Calculated properties

We ran r2SCAN+D4 on a 2D slab of gallium selenide (GaSe) (double layer, interlayer rotation 180°, Se–Se eclipsed across the interface) and found that its conduction band minimum below the vacuum level is 3.75 eV.